formula, space group, theory, result
Ga4PAs2Sb, Pmm2, PET-OMAD-S (machine-learned potential), Debye characteristic temperature from elastic data 303.9 K
trigonal cesium palladium fluoride Cs2PdF6, P-3m1, DD-r2SCANH, calculated band gap 7.25 eV